First-principles data

Task: estimate the vdW-DF3-opt1 result for Au₂SiS₃ [Cc, monoclinic].
Answer: hole mass (harmonic mean over directions) 0.583 m_e

Task: estimate the HISS+SOC result for Cs3Rb5S4 [Pm] (remark: doubtful).
Answer: hole mass (harmonic mean over directions) 2.042 m_e